Calculated properties

tetragonal strontium titanate, point defect V_Ti, spin magnetic moments of 0 and 1 μB in charge states 0 and -1, respectively, metastable in charge state 0
functional: HISS + one-dimensional multiphonon theory with HSE06 coupling
remark: a lower electronic state was found; one charge is never the lowest (negative U); depends on the cell's size; may include a distortion of the host itself; other routes probably dominate; such values missed their lab check badly, and real capture can be far faster
σ_p (direct multiphonon, 300 K, q = -1): 8.5e-19 cm²

β-silicon nitride, Ti_Si-V_N pair, N site, CN = 3 (Si), d_avg = 1.73 Å, M = 0 μB (q = -1), 1 μB (q = -2), metastable at q = -2
functional: r²SCAN + one-dimensional multiphonon theory with HSE06 coupling
remark: other routes probably dominate; depends on where the coupling is taken; such values missed their lab check badly, and real capture can be far faster
σ_n(T = 300 K) for direct multiphonon capture of an electron at a defect of charge -1: 2.7e-22 cm²

rutile germanium dioxide (P42/mnm), point defect N_O, spin magnetic moments of 0 and 1 μB in charge states +5 and +4, respectively, metastable in charge state +5
functional: HISS + one-dimensional multiphonon theory with HSE06 coupling
remark: it has rearranged away from the named sites; the same atoms are lower as another defect; an unsure charge correction; from an extrapolated curve; other routes probably dominate; such values missed their lab check badly, and real capture can be far faster
σ_n(T = 300 K) for direct multiphonon capture of an electron at a defect of charge +5: 1.9e-24 cm²

zinc-blende SiGe, point defect Au_Si, chemically ordered alloy, total spin moment of 1 μ_B in the 0 charge state and 0 μ_B in the -1 charge state
functional: r²SCAN + one-dimensional multiphonon theory with HSE06 coupling
remark: the spin is unsure; from an extrapolated curve; such values missed their lab check badly, and real capture can be far faster
σ_n(T = 300 K) for direct multiphonon capture of an electron at a defect of charge 0: 1.8e-18 cm²

sinoite (disilicon dinitride oxide), point defect Bi_Si, spin magnetic moments of 1 and 0 μB in charge states -2 and -3, respectively, metastable in charge state -2
functional: HISS + one-dimensional multiphonon theory with HSE06 coupling
remark: it has rearranged away from the named sites; one charge is never the lowest (negative U); the same atoms are lower as another defect; one vibration describes it poorly; the repulsion is overstated; such values missed their lab check badly, and real capture can be far faster
σ_n(T = 300 K) for direct multiphonon capture of an electron at a defect of charge -2: 7.1e-22 cm²

germanium-I, Al_Ge-S_Ge pair, total magnetic moment 0 μB for q = +1 and 1 μB for q = 0
functional: HSE06 + one-dimensional multiphonon theory
remark: depends on the cell's size; from an extrapolated curve; other routes probably dominate; such values missed their lab check badly, and real capture can be far faster
σ_n(T = 300 K) for direct multiphonon capture of an electron at a defect of charge +1: 1.7e-17 cm²
σ_n(T = 150 K) for direct multiphonon capture of an electron at a defect of charge +1: 4e-19 cm²
σ_n(T = 450 K) for direct multiphonon capture of an electron at a defect of charge +1: 1.4e-16 cm²
direct multiphonon electron capture coefficient at 300 K for the defect in charge state +1: 4.3e-10 cm³/s
apparent activation energy for thermally activated electron capture, from σ_n(T) near 300 K, capture at charge +1: 0.14 eV

rutile tin dioxide (P42/mnm), point defect Sc_Sn, total magnetic moment 1 μB for q = 0 and 0 μB for q = -1
functional: DD-r²SCAN + one-dimensional multiphonon theory with HSE06 coupling
remark: from an extrapolated curve; near or past the s-wave limit, so it only shows fast capture; such values missed their lab check badly, and real capture can be far faster
σ_p (direct multiphonon, 300 K, q = -1): 2.2e-12 cm²

wurtzite aluminum nitride, Ca_Al-V_N pair, total magnetic moment 0 μB for q = +2 and 1 μB for q = +1
functional: HSE06 + one-dimensional multiphonon theory
remark: such values missed their lab check badly, and real capture can be far faster
σ_p (direct multiphonon, 300 K, q = +1): 2.4e-19 cm²
σ_p (direct multiphonon, 150 K, q = +1): 2.6e-20 cm²
σ_p (direct multiphonon, 450 K, q = +1): 7e-19 cm²
nonradiative hole capture coefficient at 300 K, direct multiphonon emission, for a centre initially in charge state +1: 2.2e-12 cm³/s
E_a of the hole-capture cross-section σ_p(T) around 300 K (initial charge state q = +1): 0.07 eV